Computed values

At the transition-state theory on optB88-vdW//r²SCAN+rVV10 level, tricarbonyl(trimethylenemethane)ruthenium adsorbed on a full inhibitor layer of bis(dimethylamino)dimethylsilane (bound by SiMe2(NMe2)2 + H* → SiC4H12N* + C2H7N; 1.8 per nm²), less one molecule per cell, on amorphous Al2O3 with 7.2 OH per nm² (1.11 nm² cell) (remark: not checked against measurements; one patch of a glass that a learned potential made; the slab has a lower form; with estimated vibrations) shows an Arrhenius desorption activation energy of the intact molecule at 250 °C of 0.85 eV, a log10 of the rate constant for non-dissociative desorption in s⁻¹ at 150 °C of 7.4, a log10 of the rate constant for non-dissociative desorption in s⁻¹ at 250 °C of 9.3 and a log10 of the rate constant for non-dissociative desorption in s⁻¹ at 350 °C of 10.6. According to transition-state theory on optB88-vdW//r²SCAN+rVV10, MoOCl4 adsorbed on (101)-oriented α-cristobalite SiO2 with single ≡Si–OH groups at a surface concentration of 4.9 nm⁻² (1.63 nm² surface unit cell) (remark: not checked against measurements) has an Arrhenius desorption activation energy of the intact molecule at 250 °C of 0.88 eV, a log10 of the rate constant for non-dissociative desorption in s⁻¹ at 150 °C of 6.9, a log10 of the rate constant for non-dissociative desorption in s⁻¹ at 250 °C of 8.9, a log10 of the rate constant for non-dissociative desorption in s⁻¹ at 350 °C of 10.3 and a log10 of the rate constant for non-dissociative desorption in s⁻¹ at 450 °C of 11.2. According to transition-state theory on rev-vdW-DF2//r²SCAN+rVV10, dicarbonyl(methylcyclopentadienyl)(nitrosyl)molybdenum adsorbed on bare Ru(0001) (1.01 nm² cell) (remark: this method missed its lab check on desorption) has an Arrhenius desorption activation energy of the intact molecule at 250 °C of 4.27 eV, a log10 of the rate constant for non-dissociative desorption in s⁻¹ at 150 °C of -29.6, a log10 of the rate constant for non-dissociative desorption in s⁻¹ at 250 °C of -19.8, a log10 of the rate constant for non-dissociative desorption in s⁻¹ at 350 °C of -13.3 and a log10 of the rate constant for non-dissociative desorption in s⁻¹ at 450 °C of -8.5. At the transition-state theory on rev-vdW-DF2//r²SCAN+rVV10 level, bis(ethylcyclopentadienyl)ruthenium adsorbed on a full inhibitor layer of ethanol (bound by EtOH + OH* → C2H5O* + H2O; 5.9 per nm²) on amorphous HfO2 with 6.7 OH per nm² (1.19 nm² cell) (remark: not checked against measurements; one patch of a glass that a learned potential made; with estimated vibrations) shows an Arrhenius desorption activation energy of the intact molecule at 250 °C of 0.60 eV, a log10 of the rate constant for non-dissociative desorption in s⁻¹ at 150 °C of 11.1 and a log10 of the rate constant for non-dissociative desorption in s⁻¹ at 250 °C of 12.5. At the transition-state theory on rev-vdW-DF2//r²SCAN+rVV10 level, Mo(C6H6)2 adsorbed on a full inhibitor layer of (dimethylamino)trimethylsilane (bound by SiMe3(NMe2) → SiC5H14N* + ½ H2; 2.0 per nm²), less one molecule per cell, on bare W(110) (1.48 nm² cell) (remark: not checked against measurements; a structure isn't fully relaxed; with estimated vibrations) shows an Arrhenius desorption activation energy of the intact molecule at 250 °C of 3.28 eV, a log10 of the rate constant for non-dissociative desorption in s⁻¹ at 150 °C of -21.5, a log10 of the rate constant for non-dissociative desorption in s⁻¹ at 250 °C of -14.0 and a log10 of the rate constant for non-dissociative desorption in s⁻¹ at 350 °C of -8.9. According to transition-state theory on rev-vdW-DF2//r²SCAN+rVV10, triethylaluminium adsorbed on a full inhibitor layer of aniline (bound by aniline → C6H6N* + ½ H2; 2.6 per nm²), less one molecule per cell, on pristine Mo(110) (1.54 nm² surface unit cell) (remark: not checked against measurements; with estimated vibrations) has an Arrhenius desorption activation energy of the intact molecule at 250 °C of 1.92 eV, a log10 of the rate constant for non-dissociative desorption in s⁻¹ at 150 °C of -3.0, a log10 of the rate constant for non-dissociative desorption in s⁻¹ at 250 °C of 1.4 and a log10 of the rate constant for non-dissociative desorption in s⁻¹ at 350 °C of 4.4. According to transition-state theory on optB88-vdW//r²SCAN+rVV10, bis(cyclopentadienyl)dihydridomolybdenum adsorbed on a full inhibitor layer of acetylacetone (enol) (bound by Hacac + NH2* → C5H7O2* + NH3; 3.4 per nm²) on amorphous Si3N4 with 4.3 NH2 and 4.3 NH per nm² (1.16 nm² cell) (remark: not checked against measurements; one patch of a glass that a learned potential made; the slab has a lower form; with estimated vibrations) has an Arrhenius desorption activation energy of the intact molecule at 250 °C of 0.71 eV, a log10 of the rate constant for non-dissociative desorption in s⁻¹ at 150 °C of 8.6, a log10 of the rate constant for non-dissociative desorption in s⁻¹ at 250 °C of 10.2 and a log10 of the rate constant for non-dissociative desorption in s⁻¹ at 350 °C of 11.3. According to transition-state theory on optB88-vdW//r²SCAN+rVV10, trimethylaluminium adsorbed on O-terminated TiN(111) with 1 ML O on the sites of the next N layer and H on 1/3 of the O atoms (0.93 nm² surface unit cell) (remark: not checked against measurements) has an Arrhenius desorption activation energy of the intact molecule at 250 °C of 1.51 eV, a log10 of the rate constant for non-dissociative desorption in s⁻¹ at 150 °C of 1.3, a log10 of the rate constant for non-dissociative desorption in s⁻¹ at 250 °C of 4.7, a log10 of the rate constant for non-dissociative desorption in s⁻¹ at 350 °C of 7.1 and a log10 of the rate constant for non-dissociative desorption in s⁻¹ at 450 °C of 8.7. According to transition-state theory on HSE06-D3(BJ)//r²SCAN+rVV10, acetic acid adsorbed on OH-terminated a-WO3 (4.1 OH/nm²) as a model for tungsten native oxide (1.46 nm² surface unit cell) (remark: not checked against measurements; one patch of a glass that a learned potential made) has an Arrhenius desorption activation energy of the intact molecule at 250 °C of 0.88 eV, a log10 of the rate constant for non-dissociative desorption in s⁻¹ at 150 °C of 7.1, a log10 of the rate constant for non-dissociative desorption in s⁻¹ at 250 °C of 9.2, a log10 of the rate constant for non-dissociative desorption in s⁻¹ at 350 °C of 10.5 and a log10 of the rate constant for non-dissociative desorption in s⁻¹ at 450 °C of 11.5. According to transition-state theory on optB88-vdW//r²SCAN+rVV10, dicarbonyl(methylcyclopentadienyl)(nitrosyl)molybdenum adsorbed on AlN(0001) with θ(NH2) = 0.75 and θ(NH3) = 0.25 per top-layer Al atom (1.00 nm² surface unit cell) (remark: not checked against measurements; the polar slab has an unscreened field) has an Arrhenius desorption activation energy of the intact molecule at 250 °C of 0.72 eV, a log10 of the rate constant for non-dissociative desorption in s⁻¹ at 150 °C of 9.2, a log10 of the rate constant for non-dissociative desorption in s⁻¹ at 250 °C of 10.8, a log10 of the rate constant for non-dissociative desorption in s⁻¹ at 350 °C of 11.9 and a log10 of the rate constant for non-dissociative desorption in s⁻¹ at 450 °C of 12.7. According to transition-state theory on rev-vdW-DF2//r²SCAN+rVV10, bis(ethylcyclopentadienyl)ruthenium adsorbed on a full inhibitor layer of HCOOH (bound by HCOOH → CHO2* + ½ H2; 6.7 per nm²), less one molecule per cell, on bare Cu(111) (1.48 nm² cell) (remark: not checked against measurements; with estimated vibrations) has an Arrhenius desorption activation energy of the intact molecule at 250 °C of 0.73 eV, a log10 of the rate constant for non-dissociative desorption in s⁻¹ at 150 °C of 9.5, a log10 of the rate constant for non-dissociative desorption in s⁻¹ at 250 °C of 11.2 and a log10 of the rate constant for non-dissociative desorption in s⁻¹ at 350 °C of 12.3. According to transition-state theory on HSE06-D3(BJ)//r²SCAN+rVV10, tetrakis(dimethylamido)titanium adsorbed on a full inhibitor layer of bis(dimethylamino)dimethylsilane (bound by SiMe2(NMe2)2 + H* → SiC4H12N* + C2H7N; 2.0 per nm²) on amorphous TiO2 with 4.1 OH per nm² (1.46 nm² cell) (remark: not checked against measurements; one patch of a glass that a learned potential made; with estimated vibrations) has an Arrhenius desorption activation energy of the intact molecule at 250 °C of 0.88 eV, a log10 of the rate constant for non-dissociative desorption in s⁻¹ at 150 °C of 8.4, a log10 of the rate constant for non-dissociative desorption in s⁻¹ at 250 °C of 10.4 and a log10 of the rate constant for non-dissociative desorption in s⁻¹ at 350 °C of 11.7.